β-tin Si (I41/amd) was studied in PBEsol, where its density of states within about 0.4 eV of the Fermi energy equals 0.322 states/eV per atom, its directionally averaged bare plasma frequency equals 10.74 eV, its basal-plane Drude plasma energy ħω_p equals 10.64 eV, its ω<sub>p</sub> ∥ c equals 10.93 eV, its (ρλ)_avg over directions equals 6.073 10⁻¹⁶ Ω m² and its bulk resistivity × MFP, basal plane equals 6.073 10⁻¹⁶ Ω m².

Cu-site Ag in CuO (copper(II) oxide) (P4<sub>2</sub>/mmc, #131) (25% Ag) was studied in PBE (remark: doubtful: the average over energy may be far from the value at the Fermi level itself, and can even change the other way), where its density of states within about 0.4 eV of the Fermi energy equals 0.545 states/eV per atom.

Cl substituting for S in Cd2SSe (R-3m) (14.3% Cl) was studied in PBE, where its density of states within about 0.4 eV of the Fermi energy equals 0.077 states/eV per atom.

Within PBEsol, a neutral Sn vacancy defect (site 3 of 3) in Au<sub>5</sub>CuSn<sub>6</sub> (P-3m1, #164) (36-atom cell) is found to have a density of states within about 0.4 eV of the Fermi energy of 0.360 states/eV per atom.

Co-site Zn in CaF2-type cobalt disilicide (1 in 8) was studied in WC, where its density of states within about 0.4 eV of the Fermi energy equals 0.253 states/eV per atom.

Ti-site Ta in inverse perovskite Ti<sub>3</sub>InC (16.7% Ta) was studied in PBE, where its density of states within about 0.4 eV of the Fermi energy equals 0.752 states/eV per atom.

Within WC, B substituting for C (next to 2 Hf and 4 Ta) in Hf3Ta2C5 (Immm) (20% B) is found to have a density of states within about 0.4 eV of the Fermi energy of 0.228 states/eV per atom.

Te-site Sb in PtSeTe (P3m1, #156) (16.7% Sb) was studied in r²SCAN, where its density of states within about 0.4 eV of the Fermi energy equals 0.241 states/eV per atom.

TiNb<sub>2</sub>MnP<sub>2</sub> (Pmn2<sub>1</sub>, #31) was studied in PBE, where its density of states within about 0.4 eV of the Fermi energy equals 0.554 states/eV per atom, its spin polarization near E<sub>F</sub> equals 1.69 % and its highest spin magnetic moment among all atomic sites equals 2.173 μB.

Nb<sub>4</sub>TaC<sub>3</sub>N<sub>2</sub> (Amm2, #38) was studied in LDA, where its density of states within about 0.4 eV of the Fermi energy equals 0.579 states/eV per atom.

CuAuSn (I4/mmm, #139) was studied in PBEsol, where its density of states within about 0.4 eV of the Fermi energy equals 0.296 states/eV per atom.

A neutral Ni-on-Co antisite in TiCoNiSi6 (P3m1) (36-atom cell) was studied in rSCAN, where its density of states within about 0.4 eV of the Fermi energy equals 0.237 states/eV per atom.

Within r²SCAN, N-site C (next to 4 Nb and 2 Ta) in TaNbN<sub>2</sub> (Pmm2, #25) (25% C) is found to have a density of states within about 0.4 eV of the Fermi energy of 0.325 states/eV per atom.

Neutral antisite C on the N sublattice in Hf<sub>2</sub>CN (R-3m, #166) (28-atom cell) was studied in AM05, where its density of states within about 0.4 eV of the Fermi energy equals 0.221 states/eV per atom.

Within PBEsol, In-site Si (next to 4 Sb) in In<sub>2</sub>AlAsSb<sub>2</sub> (P3m1, #156) (25% Si) (remark: doubtful) is found to have a density of states within about 0.4 eV of the Fermi energy of 0.184 states/eV per atom.

Within PBE, Fe<sub>12</sub>SnPbBi<sub>2</sub> (P-6m2, #187) is found to have a density of states within about 0.4 eV of the Fermi energy of 0.653 states/eV per atom, a spin polarization near E<sub>F</sub> of -7.09 % and a highest spin magnetic moment among all atomic sites of 2.403 μB.

Hg-site Au in Na<sub>2</sub>HgSn (F-43m, #216) (1 in 8) was studied in PBE+D3(BJ), where its density of states within about 0.4 eV of the Fermi energy equals 0.165 states/eV per atom.

Neutral H at an interstitial site in rock-salt zirconium mononitride (Fm-3m, #225) (32-atom cell) was studied in PBE, where its density of states within about 0.4 eV of the Fermi energy equals 0.315 states/eV per atom.

Within r²SCAN, Cl substituting for C (site 2 of 3) in Zr2W2C3 (R3m) (1 in 12) is found to have a density of states within about 0.4 eV of the Fermi energy of 0.359 states/eV per atom.

Within PBE, Ca-site Ce in CaB<sub>3</sub>C<sub>3</sub> (R3m, #160) (1 in 4) is found to have a density of states within about 0.4 eV of the Fermi energy of 0.304 states/eV per atom.

Within PBEsol, Cr<sub>2</sub>WMoN<sub>4</sub> (P3m1, #156) is found to have a density of states within about 0.4 eV of the Fermi energy of 0.594 states/eV per atom.

As-site Ge in TlBPAs (R3m, #160) (14.3% Ge) was studied in r²SCAN, where its density of states within about 0.4 eV of the Fermi energy equals 0.134 states/eV per atom.

Within rev-vdW-DF2, Te-site Sb (next to 3 Mo) in MoVTe<sub>4</sub> (P-6m2, #187) (6.25% Sb) is found to have a density of states within about 0.4 eV of the Fermi energy of 0.504 states/eV per atom, a spin polarization near E<sub>F</sub> of -16.67 %, a total spin moment per cell of 3.304 μB and a highest spin magnetic moment among all atomic sites of 0.832 μB.

Nb-site Sc in TiNbAlC (P-3m1, #164) (1 in 8) was studied in PBEsol, where its density of states within about 0.4 eV of the Fermi energy equals 0.355 states/eV per atom.

Within PBE, HfZrAl<sub>6</sub> (Cmcm, #63) is found to have a density of states within about 0.4 eV of the Fermi energy of 0.295 states/eV per atom and an alloy formation enthalpy from the Fmmm parent compounds ZrAl<sub>3</sub> and HfAl<sub>3</sub> of -0.005 meV/atom.

Within LDA, a neutral In vacancy in rock-salt InN (Fm-3m) (32-atom cell) (remark: doubtful) is found to have a density of states within about 0.4 eV of the Fermi energy of 0.380 states/eV per atom.

Within PBEsol, Ni2ZnO4 (I41/a) is found to have a density of states within about 0.4 eV of the Fermi energy of 0.492 states/eV per atom, a spin polarization near E<sub>F</sub> of 81.03 % and a highest spin magnetic moment among all atomic sites of 0.747 μB.

Br-site S in Ti<sub>2</sub>PBr (P-6m2, #187) (25% S) was studied in r²SCAN (remark: doubtful: the average over energy may be far from the value at the Fermi level itself, and can even change the other way), where its density of states within about 0.4 eV of the Fermi energy equals 0.381 states/eV per atom.

NbPt<sub>2</sub>Si<sub>3</sub> (Pmc2<sub>1</sub>, #26) was studied in r2SCAN+D3(BJ)-ATM+SOC, where its density of states within about 0.4 eV of the Fermi energy equals 0.289 states/eV per atom.

Al-site Si (site 3 of 7) in Ti<sub>4</sub>NiAl<sub>11</sub> (P4mm, #99) (9.09% Si) was studied in PBE, where its density of states within about 0.4 eV of the Fermi energy equals 0.492 states/eV per atom, its total spin moment per cell equals 0.000 μB, its highest spin magnetic moment among all atomic sites equals 0.000 μB and its spin polarization near E<sub>F</sub> equals -1.48 %.

Y substituting for Zr in C15 ZrZn2 (Fd-3m) (1 in 8) was studied in PBEsol, where its density of states within about 0.4 eV of the Fermi energy equals 0.939 states/eV per atom.

Within PBEsol, WSiC<sub>2</sub> (P3m1, #156) is found to have a density of states within about 0.4 eV of the Fermi energy of 0.378 states/eV per atom.